{"formula": "a 5-layer stack of BN in Ab Bc Cb Ac Ca stacking", "case": "sites lettered from the bottom, anions in capitals", "xc": "r2SCAN+rVV10", "remark": "not checked against measurements", "avg. ESP at layer 5 atoms minus avg. ESP at layer 4 atoms (bottom-up numbering) [mV]": -27.0, "interlayer electron transfer from layer 4 up to layer 5 [×10¹² cm⁻²]": 0.15}
{"formula": "8-layer WS2 nanosheet with atomic planes ordered AbA BcB CaC AbA BcB CaC AbA BcB from bottom to top", "case": "sites lettered from the bottom, anions in capitals", "xc": "r2SCAN+rVV10", "remark": "not checked against measurements", "avg. ESP at layer 5 atoms minus avg. ESP at layer 4 atoms (bottom-up numbering) [mV]": -55.4, "interlayer electron transfer from layer 4 up to layer 5 [×10¹² cm⁻²]": 1.75, "avg. ESP at layer 6 atoms minus avg. ESP at layer 5 atoms (bottom-up numbering) [mV]": -55.3, "interlayer electron transfer from layer 5 up to layer 6 [×10¹² cm⁻²]": 1.69, "avg. ESP at layer 7 atoms minus avg. ESP at layer 6 atoms (bottom-up numbering) [mV]": -55.3, "interlayer electron transfer from layer 6 up to layer 7 [×10¹² cm⁻²]": 1.74}
{"formula": "a 5-layer stack of MoS2 in AbA BaB AcA CbC BcB stacking", "case": "sites lettered from the bottom, anions in capitals", "xc": "r2SCAN+rVV10", "remark": "not checked against measurements", "avg. ESP at layer 5 atoms minus avg. ESP at layer 4 atoms (bottom-up numbering) [mV]": -8.7, "interlayer electron transfer from layer 4 up to layer 5 [×10¹² cm⁻²]": 0.05}